- Sr₇H₁₂At₂ (space group P6̄, #174): HSE06 calculated band gap 4.06 eV
- C₁₀H₁₈BF₃NO₃PS (space group P1̄, #2): r2SCAN+rVV10 mean Bader charge (S) 3.52 e, mean Bader charge (F) -0.68 e
- Sr₄Fe₃InO₁₂ (space group Im3̄m, #229): r2SCAN+U electrons per atom (filled shells, Fe 3d) 5.6, band centre from the Fermi level (filled shells, Fe 3d) -5.89 eV, electrons per atom (filled shells, In 5s) 0.4, band centre from the Fermi level (filled shells, In 5s) -6.48 eV, electrons per atom (filled shells, In 5p) 0.7, band centre from the Fermi level (filled shells, In 5p) -4.14 eV
- C7H10Al3FNO12P3 (space group P-1): r2SCAN+rVV10 mean Bader charge (F) -0.91 e